When antipolar orthorhombic (Pbca) HfO2 doped with 6.25 cat.% Nd, charge-compensated by oxygen vacancies on 1.56% of the O sites (unstressed, disorder represented by a single Hf30Nd2O63 quasirandom cell) is calculated with r2SCAN+rVV10, the effective coordination number around Nd is 7.0, the average first-shell bond length of Nd is 2.364 Å, the effective coordination number around Hf is 6.6, the average first-shell bond length of Hf is 2.128 Å, the effective coordination number around O is 3.4 and the average first-shell bond length of O is 2.133 Å.